Within r2SCAN, with a whole hole, La₅N₄Cl in C2/m is found to have a cross-section at the first peak of the N K edge with a whole hole of 2.138 Mb, a first peak of the N K edge with a whole hole of 399.3 eV, a first inflection of the N K edge with a whole hole of 395.9 eV and a tallest peak of the N K edge with a whole hole of 399.3 eV.

Within r2SCAN, with a whole hole, K2N2Cl in C2/m is found to have a cross-section at the first peak of the N K edge with a whole hole of 2.685 Mb.

Hf₆ON in R3̄ was studied in r2SCAN, with a whole hole, where its cross-section at the first peak of the N K edge with a whole hole equals 1.848 Mb, its first peak of the N K edge with a whole hole equals 400.77 eV, its first inflection of the N K edge with a whole hole equals 397.0 eV and its tallest peak of the N K edge with a whole hole equals 400.8 eV.